Calculated properties

Compound  Symmetry  Case  Method  Remark  Result
tungsten (W)  Im$\bar{3}$m  unsupported (111) film with a thickness of 0.46 nm, made, 5-monolayer film, J ∥ [10$\bar{1}$], 300 K  PBEsol on rescaled r²SCAN geometries  not checked against measurements; very sensitive to the Fermi level  Sharvin conductance per unit width with E$_{F}$ shifted by +0.1 eV 1.58 G₀/nm
TiSi2  Fddd  free-standing 1.24 nm thick (010) film, with a the shortest axis and c the longest, 18 atomic layers, both faces Si-terminated and cut 0.72 Å above the next Ti layer, with 4.9 N atoms/nm² adsorbed in an ordered layer on the top face, 300 K, current along [10-1]  PBEsol on rescaled r²SCAN geometries  not checked against measurements; partly reconstructed from the ideal cut  Sharvin conductance per unit width with E$_{F}$ shifted by -0.2 eV 5.97 G₀/nm; Sharvin conductance per unit width with E$_{F}$ shifted by -0.1 eV 5.71 G₀/nm; Sharvin conductance per unit width with E$_{F}$ shifted by +0.1 eV 5.84 G₀/nm; Sharvin conductance per unit width with E$_{F}$ shifted by +0.2 eV 6.16 G₀/nm
Al3Zr  I4/mmm  free-standing 5.38 nm thick (001) film, D023 structure, 37 atomic layers, both faces Al-terminated and cut 2.14 Å above the next Al/Zr layer, 300 K, current along [010]  PBEsol + non-self-consistent spin-orbit coupling on rescaled r²SCAN geometries  not checked against measurements  width-normalised Sharvin conductance G$_{Sh}$/W 30.2 G₀/nm; ballistic Landauer conductance per cross-sectional area G/A 0.437 ×10¹⁵ S/m²; conductance per unit cross section relative to bulk in the ballistic limit 0.989; σ/σ$_{bulk}$ in the constant relaxation time approximation with τ = τ$_{bulk}$ 0.931
Ni  Fm-3m  free-standing 1.8 nm thick (111) film, 9 atomic layers, 300 K, current along [1-21]  r²SCAN on rescaled PBEsol geometries  not checked against measurements  width-normalised Sharvin conductance G$_{Sh}$/W 33.2 G₀/nm; ballistic Landauer conductance per cross-sectional area G/A 1.42 ×10¹⁵ S/m²; conductance per unit cross section relative to bulk in the ballistic limit 0.847; σ/σ$_{bulk}$ in the constant relaxation time approximation with τ = τ$_{bulk}$ 0.900; ratio of majority-spin to total ballistic conductance 37 %
tantalum mononitride (TaN)  Fm$\bar{3}$m  unsupported (100) film with a thickness of 0.44 nm, made, 2-monolayer film, J ∥ [011], 300 K  PBEsol + non-self-consistent spin-orbit coupling on rescaled r²SCAN geometries  not checked against measurements  width-normalised Sharvin conductance G$_{Sh}$/W 10.1 G₀/nm; ballistic Landauer conductance per cross-sectional area G/A 1.79 ×10¹⁵ S/m²; conductance per unit cross section relative to bulk in the ballistic limit 1.14; σ/σ$_{bulk}$ in the constant relaxation time approximation with τ = τ$_{bulk}$ 0.870
iridium monosilicide (IrSi)  Pnma  unsupported (101) film with a thickness of 1.25 nm, made, atomic layers: 18, termination: Ir on Si (both faces), unrelaxed first interlayer spacing: 0.21 Å, temperature: 300 K, current direction: [010]  PBEsol + non-self-consistent spin-orbit coupling on rescaled r²SCAN geometries  not checked against measurements; functionals differ widely on its moments  width-normalised Sharvin conductance G$_{Sh}$/W 10.5 G₀/nm; ballistic Landauer conductance per cross-sectional area G/A 0.654 ×10¹⁵ S/m²; conductance per unit cross section relative to bulk in the ballistic limit 0.963; σ/σ$_{bulk}$ in the constant relaxation time approximation with τ = τ$_{bulk}$ 0.615
tantalum monocarbide (TaC)  Fm$\bar{3}$m  unsupported (100) film with a thickness of 1.12 nm, made, 5-monolayer film, J ∥ [011], 300 K  PBEsol + non-self-consistent spin-orbit coupling on rescaled r²SCAN geometries  not checked against measurements  width-normalised Sharvin conductance G$_{Sh}$/W 14.5 G₀/nm; ballistic Landauer conductance per cross-sectional area G/A 1.01 ×10¹⁵ S/m²; conductance per unit cross section relative to bulk in the ballistic limit 0.933; σ/σ$_{bulk}$ in the constant relaxation time approximation with τ = τ$_{bulk}$ 0.770
hafnium mononitride (HfN)  Fm$\bar{3}$m  unsupported (110) film with a thickness of 1.12 nm, made, 7-monolayer film, J ∥ [1$\bar{1}$0], 300 K  RPBE on rescaled r²SCAN geometries  not checked against measurements  Sharvin conductance per unit width with E$_{F}$ shifted by -0.2 eV 11.6 G₀/nm; Sharvin conductance per unit width with E$_{F}$ shifted by -0.1 eV 11.8 G₀/nm; Sharvin conductance per unit width with E$_{F}$ shifted by +0.1 eV 11.8 G₀/nm; Sharvin conductance per unit width with E$_{F}$ shifted by +0.2 eV 11.4 G₀/nm